| formula | space group | system | functional | remark | result |
|---|---|---|---|---|---|
| trigonal MgZnAsI | P3m1 | - | PET-MAD-S 1.6+D3(BJ) (machine-learned potential) | - | elastic tensor component C44 4.47 GPa; ν (Hill average) 0.314 |
| orthorhombic KLuSn2O6 | Amm2 | 1.5 GPa | HSE06@PBE | - | computed minimum direct band gap 4.100 eV |
| rhombohedral ordered Sr0.5Ca0.5F2 | R-3m | -1.5% equibiaxial strain in (0001) | DFT (PBEsol) | - | ε_⊥ (normal to the (0001) plane) 1.428 % |
| Sn5Si6 | C2/c | at 2 GPa | DFT (PBE) | - | computed electronic band gap 0.00 eV |
| ScAlN2 | R-3m | +1% biaxial strain in the (11-20) plane | TPSS | doubtful | electron band mass 0.37 mₑ |
| monoclinic GeZrO4 | P2_1/m | -1% strain applied along the [010] axis | DFT (PBE) | - | ΔE vs. the undeformed cell 0.725 meV/atom; uniaxial stress (tension positive) -1.671 GPa |
| tetragonal ZrSi4C5 | I-4 | - | GFN1-xTB (tight binding) | - | Voigt–Reuss–Hill shear modulus 79.74 GPa; Young's modulus E in the Hill approximation 209.2 GPa; elastic tensor component C11 266.4 GPa; elastic tensor component C12 139.0 GPa; elastic tensor component C13 147.8 GPa |
| tetragonal ordered Cd0.25Zn0.75S0.5Te0.5 | P-4m2 | +1.6% equibiaxial strain in (001) | r2SCAN meta-GGA | - | electron band mass 0.12 mₑ |
| InSbO2Se2 | Cmmm | on the lattice of InSbO2S2 | DFT (PBE) | - | nearest-neighbor distance averaged over all atoms 2.248 Å; mean distance d_avg of the 2 nearest atoms from the Se site 2.550 Å |
| tetragonal ordered PbSr0.5Ca0.5Ti2O6 | I4/mmm | - | PBE0 | - | computed minimum direct band gap 4.090 eV |
| trigonal Sn3SSe5 | P3m1 | - | PBE+D3(BJ) | - | orientationally averaged effective hole mass (harmonic average) 0.576 mₑ |
| orthorhombic ordered W0.5Mo0.5O3 | Pmm2 | - | DFT (PBE) | - | distance from tungsten to the furthest atom in its first coordination sphere 1.912 Å |
| VMoSe2 | P-3m1 | - | MACE-MPA-0 (machine-learned potential) | - | Voigt–Reuss–Hill shear modulus 43.19 GPa; Young's modulus E in the Hill approximation 109.7 GPa; elastic tensor component C11 78.91 GPa; elastic tensor component C12 55.01 GPa; elastic tensor component C13 104.4 GPa; elastic tensor component C33 254.9 GPa |
| Ta2O5 | Pmm2 | +1.5% shear strain between [001] and [100] | PET-OMat-S (machine-learned potential) | - | ΔE vs. the undeformed cell 0.619 meV/atom; shear stress 1.050 GPa |
| rhombohedral ordered InP0.25As0.75 | R3m | -2.4% strain applied along the [11-20] axis | DFT (PBEsol) | - | V/N 27.2 Å³ per atom |
| hexagonal SiO2 | P6_222 | - | DFT (PBE) | - | lowest zone-centre optic mode frequency (negative when imaginary) -56.95 cm-1 |
| rhombohedral SbNi2AlO6 | R3 | -1% equibiaxial strain in (0001) | DFT (PBE) | - | ε_⊥ (normal to the (0001) plane) 0.896 % |
| tetragonal LaTaO4 | P-4m2 | - | DFT-LDA | - | E_f -3.30 eV/atom |
| trigonal ZnCd2S2Se | P3m1 | - | HSE06 hybrid DFT | - | computed minimum direct band gap 2.068 eV |
| NiAs-type TiAs | P63/mmc | - | PET-MAD-S 1.6 (machine-learned potential) | - | V/N 17.7 Å³ per atom |
| rhombohedral Co2Ni3Cu2 | R3m | -3% equibiaxial strain in (0001) | MACE-MPA-0 (machine-learned potential) | - | V/N 10.7 Å³ per atom |
| rhombohedral InGaAsBi | R3m | - | DFT-LDA | - | elastic tensor component C44 21.23 GPa; ν (Hill average) 0.299; isotropic aggregate V_P 3.557 km/s; isotropic aggregate V_S 1.903 km/s; θ_D from the mean sound velocity 205.0 K |
| MgGe2SnO5 | P3m1 | - | rev-vdW-DF2 | - | V/N 15.0 Å³ per atom |
| tetragonal Au3Cu2Ag3 | P-4m2 | +3% equibiaxial strain in (001) | MACE-MPA-0 (machine-learned potential) | - | ΔE vs. the undeformed cell 6.162 meV/atom; mean in-plane stress σ_∥ (positive = tensile) 1.723 GPa |
| trigonal ordered AlTe0.25Se0.5S0.25 | P3m1 | - | PET-OMat-S+D3(BJ) (machine-learned potential) | - | compression modulus 28 GPa |
| rhombohedral CoCuSi2As2 | R3m | - | SevenNet-l3i5 (machine-learned potential) | - | lowest zone-centre optic mode frequency (negative when imaginary) 58.40 cm-1 |
| CdGa2SiO6 | P-6m2 | - | r2SCAN+D3(BJ) | - | computed electronic band gap 0.00 eV |
| trigonal ordered WS0.75Se1.25 | P3m1 | +0.75% strain applied along the [0001] axis | r2SCAN+D3(BJ) | - | unit-cell parameter a 3.247 Å; lattice parameter c 25.85 Å; ρ 8.627 g/cm3; nearest-neighbor distance averaged over all atoms 2.480 Å; minimum first-shell coordination distance d_min of W 2.416 Å; distance from tungsten to the furthest atom in its first coordination sphere 2.528 Å |
| MgMnCl4 | - | sheet | DFT (PBE) | - | computed electronic band gap 2.01 eV |
| hexagonal BiVTe4 | P-6m2 | using the BiTaTe4 cell parameters | PBE+D3(BJ) | - | total magnetic moment per atom 0.15 Bohr magnetons per atom |
| orthorhombic K2BaSi4 | Ima2 | (001) in-plane biaxial strain of +1.5%, no out-of-plane cell relaxation | CHGNet 0.3.0 (machine-learned potential) | doubtful: it relaxed to a cell whose proportions differ from the given one's by over 8% | ΔE vs. the undeformed cell 1.612 meV/atom; mean in-plane stress σ_∥ (positive = tensile) 0.551 GPa |
| trigonal GaAlSbBi | P3m1 | (0001) in-plane biaxial strain of +1.5%, no out-of-plane cell relaxation | DFT (PBE) | - | computed electronic band gap 0.00 eV |